Simulation summary

CsSrIrH6 (F-43m), fixed CsBaIrH6 cell by DFT (r2SCAN) → static dielectric constant 18.4
YAgSSe (Cmm2), +2.25% uniaxial strain along [010], other dimensions held by r2SCAN+D3(BJ)-ATM (remark: doubtful) → static dielectric constant 18.0
Be2CuGaSe4 (I-42m) by DFT-PBEsol → static dielectric constant 10.1
NbRuBi (F-43m) by DFT (r2SCAN) → static dielectric constant 38.6
CsKPdI4 (Pmmm) by DFT-PBEsol (remark: doubtful) → static dielectric constant 6.1
Li7TaO6 (R3), (0001) in-plane biaxial strain of +2.4%, no out-of-plane cell relaxation by DFT (r2SCAN) → static dielectric constant 13.8
MgCdZn3S5 (R3m), -1% axial strain in the [1-100] direction by DFT-PBEsol → static dielectric constant 8.8
KAuO2 (Cmcm), -0.75% (001) biaxial strain by DFT (r2SCAN) → static dielectric constant 5.9
CsNaZnO2 (C2/c) by DFT-PBEsol → static dielectric constant 12.6
GaN (R3m), -0.8% (0001) biaxial strain by DFT-PBEsol → static dielectric constant 10.3; vs experimental value: unstrained GaN (hexagonal, P63mc): static permittivity = 9 (298 K)
RbCdYBr5Cl (P1) by DFT-PBEsol → static dielectric constant 7.4
MgZnS2 (I-42d), at 4 GPa by DFT-PBEsol → static dielectric constant 7.4
Sc2GaAl3P6 (P31m) by DFT (r2SCAN) → static dielectric constant 11.4
RbCdInCl6 (P312) by r2SCAN+D3(BJ)-ATM → static dielectric constant 6.0
SiO2 (C2), -1.5% axial strain in the [100] direction by DFT-PBEsol → static dielectric constant 3.5; vs experimental value: unstrained SiO2 (amorphous, vitreous silica): static permittivity = 3.8 (293 K)
Mg2CdZnSe4 (Cm), +0.8% (001) biaxial strain by DFT-PBEsol → static dielectric constant 8.9
K4Pt2SeS3 (C2) by DFT-PBEsol → static dielectric constant 9.8
RbIO3 (Pmn21) by DFT (r2SCAN) → static dielectric constant 7.7
ZnHfN2 (I-42d), +0.8% biaxial strain in the (001) plane by DFT-PBEsol → static dielectric constant 12.0
LuScAs2O8 (I-4) by DFT-PBEsol → static dielectric constant 15.4
ScBiV2O8 (I-4m2) by DFT-PBEsol → static dielectric constant 23.4
La2Pb2S3OCl2 (Pm) by DFT-PBEsol → static dielectric constant 11.6
Lu3InS6 (R3), fixed Y3InS6 cell by DFT-PBEsol → static dielectric constant 20.1
Cs2LiTlCl6 (Fm-3m), +1% (001) biaxial strain by DFT (r2SCAN) → static dielectric constant 18.3